With r²SCAN+rVV10, we obtain for an α-In2Se3-type monolayer of In2SeTe2 (Te-In-Se-In-Te from the bottom) (in a form with both metals fourfold, on its own relaxed lattice) (remark: not checked against measurements) a total energy referenced to the polar state of 102.19 meV per 5-atom cell.
With DFT (r2SCAN), we obtain for an α-In2Se3-type monolayer of AlGaSe2Te (Se-Al-Te-Ga-Se from the bottom) (the polar form is the one with its fourfold metal below, in a form with sixfold metals and the middle anion centred (AbCaB), on the polar form's lattice) (remark: not checked against measurements; the gap closes away from the polar form, so it's sensitive to the k-mesh; the polar form is unstable) a total energy referenced to the polar state of 16.03 meV per 5-atom cell.
With DFT (LDA), we obtain for an α-In2Se3-type monolayer of In2Te3 (in a form with sixfold metals and the middle anion centred (AbCaB), on the polar form's lattice) (remark: not checked against measurements; the gap closes away from the polar form, so it's sensitive to the k-mesh) a total energy referenced to the polar state of 91.36 meV per 5-atom cell.
Calculations on the Ga2O3 analogue of monolayer α-In2Se3 (in a form that is polar, but stacked as AbBaC, on the polar form's lattice) with r²SCAN+rVV10 (remark: not checked against measurements) yield a total energy referenced to the polar state of 2.28 meV per 5-atom cell.
With DFT (PBEsol), we obtain for ML α-In2Se3 (at -1% biaxial strain, in a form with sixfold metals and the middle anion off-centre, on the polar form's lattice) (remark: not checked against measurements) a total energy referenced to the polar state of -25.00 meV per 5-atom cell.
Calculations on an α-In2Se3-type monolayer of Ga2Se2Te (Se-Ga-Te-Ga-Se from the bottom) (in a form with both metals fourfold, on the polar form's lattice) with DFT (LDA) (remark: not checked against measurements; rough, as the gap is nearly or fully closed; the gap closes away from the polar form, so it's sensitive to the k-mesh; the polar form is unstable) yield a total energy referenced to the polar state of -51.46 meV per 5-atom cell.
With DFT (LDA), we obtain for an α-In2Se3-type monolayer of In2S2Se (S-In-Se-In-S from the bottom) (in a form with sixfold metals and the middle anion centred (AbCaB), on its own relaxed lattice) (remark: not checked against measurements) a total energy referenced to the polar state of -105.48 meV per 5-atom cell.